First-principles data

According to HSE06 hybrid DFT, LiBaCaCuO4 [Pmmm, #47] (1/1 superlattice) has a mean bond length at the Ba site for 8-fold coordination of 2.689 Å.